DFT results

Dy2O3 [Ia-3], holes by HSE06 → thermoelectric power at 300 K and a carrier density of 1e+18 cm⁻³ 763 uV/K, thermoelectric power at 300 K and a carrier density of 1e+19 cm⁻³ 565 uV/K, thermoelectric power at 300 K and a carrier density of 1e+20 cm⁻³ 366 uV/K, thermoelectric power at 300 K and a carrier density of 1e+21 cm⁻³ 165 uV/K
Sr₂ZnTe₂F₂ [P4̄m2, tetragonal], electrons as charge carriers by HSE06 + spin-orbit coupling → thermoelectric power at 300 K and a carrier density of 1e+18 cm⁻³ -327 uV/K, thermoelectric power at 300 K and a carrier density of 1e+19 cm⁻³ -148 uV/K, thermoelectric power at 300 K and a carrier density of 1e+20 cm⁻³ -50 uV/K, thermoelectric power at 300 K and a carrier density of 1e+21 cm⁻³ -66 uV/K
BiMg₂GaO₆ [R3, rhombohedral], hole carriers by HSE06 + spin-orbit coupling → thermoelectric power at 300 K and a carrier density of 1e+18 cm⁻³ 742 uV/K, thermoelectric power at 300 K and a carrier density of 1e+19 cm⁻³ 544 uV/K, thermoelectric power at 300 K and a carrier density of 1e+20 cm⁻³ 348 uV/K, thermoelectric power at 300 K and a carrier density of 1e+21 cm⁻³ 168 uV/K
PtSnS [Pca2₁, orthorhombic], hole carriers by HSE06 + spin-orbit coupling → thermoelectric power at 300 K and a carrier density of 1e+18 cm⁻³ 537 uV/K, thermoelectric power at 300 K and a carrier density of 1e+19 cm⁻³ 345 uV/K, thermoelectric power at 300 K and a carrier density of 1e+20 cm⁻³ 181 uV/K, thermoelectric power at 300 K and a carrier density of 1e+21 cm⁻³ 59 uV/K